DFT results

- α-quartz silicon(IV) oxide (space group No. 154), pair made of a C-on-Si substitution and a Ge-on-Si substitution, spin-polarized, total moment 1 μB at charge state +1 and 0 μB at charge state 0: HSE06 (remark: such values missed their lab check) E_rel (q = 0, from the q = +1 geometry) 2.95 eV
- zinc-blende GaAs (space group F-43m), interstitial Ru, net spin 1 μB at charge +1 and 2 μB at charge 0: r2SCAN (remark: such values missed their lab check) E_rel (q = +1, from the q = 0 geometry) 0.15 eV, Huang–Rhys factor S for relaxation in charge state +1 from the geometry of charge state 0 11, accepting-mode phonon energy ħΩ for charge state +1, along the +1/0 configuration coordinate 12 meV, E_rel (q = 0, from the q = +1 geometry) 0.15 eV, Huang–Rhys factor S for relaxation in charge state 0 from the geometry of charge state +1 12, accepting-mode phonon energy ħΩ for charge state 0, along the +1/0 configuration coordinate 12 meV
- wurtzite gallium mononitride, pair made of a Be-on-Ga substitution and a Zn-on-Ga substitution, spin-polarized, total moment 1 μB at charge state -1 and 0 μB at charge state -2: DD-r2SCAN (remark: the pair isn't bound at some charges; such values missed their lab check) E_rel (q = -1, from the q = -2 geometry) 0.52 eV, Huang–Rhys factor S for relaxation in charge state -1 from the geometry of charge state -2 15, accepting-mode phonon energy ħΩ for charge state -1, along the -1/-2 configuration coordinate 28 meV, E_rel (q = -2, from the q = -1 geometry) 0.85 eV, Huang–Rhys factor S for relaxation in charge state -2 from the geometry of charge state -1 19, accepting-mode phonon energy ħΩ for charge state -2, along the -1/-2 configuration coordinate 41 meV
- tetragonal zirconium(IV) silicate (space group No. 141), N-on-O substitution, spin-polarized, total moment 1 μB at charge state +4 and 2 μB at charge state +3: HSE06 (remark: it has rearranged away from the named sites; the same atoms are lower as another defect; one charge is never the lowest (negative U); from an extrapolated curve; such values missed their lab check) E_rel (q = +4, from the q = +3 geometry) 4.13 eV
- β-trisilicon tetranitride, pair made of a B-on-Si substitution and an O-on-N substitution, N site type: 3 × Si at mean 1.73 Å, spin polarization 0 μB at q = 0 and 1 μB at q = -1: HISS (remark: one charge is never the lowest (negative U); from an extrapolated curve; such values missed their lab check) E_rel (q = -1, from the q = 0 geometry) 0.98 eV, Huang–Rhys factor S for relaxation in charge state -1 from the geometry of charge state 0 12
- cubic carbon (space group No. 227), Mg on a lattice site, spin-polarized, total moment 1 μB at charge state -1 and 0 μB at charge state -2: r2SCAN (remark: from an extrapolated curve; such values missed their lab check) E_rel (q = -1, from the q = -2 geometry) 0.04 eV, Huang–Rhys factor S for relaxation in charge state -1 from the geometry of charge state -2 0.43
- w-aluminium nitride, W-on-Al substitution, spin-polarized, total moment 2 μB at charge state +1 and 3 μB at charge state 0: DD-r2SCAN (remark: the spin is unsure; such values missed their lab check) E_rel (q = +1, from the q = 0 geometry) 1.20 eV, Huang–Rhys factor S for relaxation in charge state +1 from the geometry of charge state 0 41, accepting-mode phonon energy ħΩ for charge state +1, along the +1/0 configuration coordinate 26 meV, E_rel (q = 0, from the q = +1 geometry) 0.86 eV, Huang–Rhys factor S for relaxation in charge state 0 from the geometry of charge state +1 31, accepting-mode phonon energy ħΩ for charge state 0, along the +1/0 configuration coordinate 23 meV
- ZB indium monophosphide, P self-interstitial, spin-polarized, total moment 0 μB at charge state +1 and 1 μB at charge state 0: r2SCAN (remark: a lower electronic state was found; such values missed their lab check) E_rel (q = +1, from the q = 0 geometry) 0.74 eV
- 4H-carborundum, pair made of a Ge-on-Si substitution and a C vacancy, hk configuration, Si(h) and C(k) sites, total magnetic moment 0 μ_B for q = +2 and 1 μ_B for q = +1: r2SCAN (remark: such values missed their lab check) E_rel (q = +2, from the q = +1 geometry) 0.55 eV, Huang–Rhys factor S for relaxation in charge state +2 from the geometry of charge state +1 14, accepting-mode phonon energy ħΩ for charge state +2, along the +2/+1 configuration coordinate 36 meV, E_rel (q = +1, from the q = +2 geometry) 0.49 eV, Huang–Rhys factor S for relaxation in charge state +1 from the geometry of charge state +2 12, accepting-mode phonon energy ħΩ for charge state +1, along the +2/+1 configuration coordinate 35 meV
- rock-salt magnesium monoxide, Au-on-Mg substitution, spin-polarized, total moment 0 μB at charge state +3 and 1 μB at charge state +2: HISS (remark: such values missed their lab check) E_rel (q = +3, from the q = +2 geometry) 1.65 eV, Huang–Rhys factor S for relaxation in charge state +3 from the geometry of charge state +2 22, accepting-mode phonon energy ħΩ for charge state +3, along the +3/+2 configuration coordinate 73 meV, E_rel (q = +2, from the q = +3 geometry) 1.77 eV, Huang–Rhys factor S for relaxation in charge state +2 from the geometry of charge state +3 26, accepting-mode phonon energy ħΩ for charge state +2, along the +3/+2 configuration coordinate 65 meV
- rutile titanium(IV) oxide (space group No. 136), vanadium-on-Ti substitution, spin-polarized, total moment 0 μB at charge state +1 and 1 μB at charge state 0: HSE06 (remark: depends on the cell's size; such values missed their lab check) E_rel (q = +1, from the q = 0 geometry) 1.17 eV, Huang–Rhys factor S for relaxation in charge state +1 from the geometry of charge state 0 30, accepting-mode phonon energy ħΩ for charge state +1, along the +1/0 configuration coordinate 34 meV, E_rel (q = 0, from the q = +1 geometry) 1.38 eV, Huang–Rhys factor S for relaxation in charge state 0 from the geometry of charge state +1 43, accepting-mode phonon energy ħΩ for charge state 0, along the +1/0 configuration coordinate 28 meV
- monoclinic indium gallium zinc oxide (space group No. 10), pair made of a W-on-In substitution and a Ga vacancy, cation-ordered structure, In site coordinated by 6 O, average distance 2.19 Å, total magnetic moment 2 μB for q = +2 and 1 μB for q = +1: r2SCAN (remark: one charge would lose its carrier to a band; from an extrapolated curve; such values missed their lab check) E_rel (q = +2, from the q = +1 geometry) 0.44 eV, Huang–Rhys factor S for relaxation in charge state +2 from the geometry of charge state +1 13
- bixbyite In2O3 (space group Ia-3), interstitial F, net spin 1 μB at charge 0 and 0 μB at charge -1: HISS (remark: from an extrapolated curve; such values missed their lab check) E_rel (q = 0, from the q = -1 geometry) 1.57 eV
- zinc-blende gallium monophosphide (space group No. 216), Ir-on-Ga substitution, spin-polarized, total moment 1 μB at charge state +1 and 0 μB at charge state 0: DD-r2SCAN (remark: the spin is unsure; a lower electronic state was found; such values missed their lab check) E_rel (q = +1, from the q = 0 geometry) 0.25 eV, Huang–Rhys factor S for relaxation in charge state +1 from the geometry of charge state 0 23, accepting-mode phonon energy ħΩ for charge state +1, along the +1/0 configuration coordinate 10 meV, E_rel (q = 0, from the q = +1 geometry) 0.24 eV, Huang–Rhys factor S for relaxation in charge state 0 from the geometry of charge state +1 16, accepting-mode phonon energy ħΩ for charge state 0, along the +1/0 configuration coordinate 14 meV
- zinc-blende Si₀.₅Ge₀.₅, Zn-on-Si substitution, ordered alloy, total magnetic moment 2 μB for q = 0 and 1 μB for q = -1: DD-r2SCAN (remark: the spin is unsure; depends on the cell's size; such values missed their lab check) E_rel (q = 0, from the q = -1 geometry) 0.03 eV, Huang–Rhys factor S for relaxation in charge state 0 from the geometry of charge state -1 2.0, accepting-mode phonon energy ħΩ for charge state 0, along the 0/-1 configuration coordinate 16 meV, E_rel (q = -1, from the q = 0 geometry) 0.04 eV, Huang–Rhys factor S for relaxation in charge state -1 from the geometry of charge state 0 2.2, accepting-mode phonon energy ħΩ for charge state -1, along the 0/-1 configuration coordinate 18 meV
- beta-gallium sesquioxide, pair made of a Zr-on-Ga substitution and an O vacancy, on an Ga site with 6 O neighbours (mean 2.00 Å) and an O site with 4 Ga neighbours (mean 2.01 Å), total moment 1 μB at q = +2 and 0 μB at q = +1, metastable geometry at q = +2 and +1: HSE06 (remark: one charge is never the lowest (negative U); the pair isn't bound at some charges; such values missed their lab check) E_rel (q = +2, from the q = +1 geometry) 1.22 eV, Huang–Rhys factor S for relaxation in charge state +2 from the geometry of charge state +1 43, accepting-mode phonon energy ħΩ for charge state +2, along the +2/+1 configuration coordinate 24 meV, E_rel (q = +1, from the q = +2 geometry) 1.22 eV, Huang–Rhys factor S for relaxation in charge state +1 from the geometry of charge state +2 38, accepting-mode phonon energy ħΩ for charge state +1, along the +2/+1 configuration coordinate 27 meV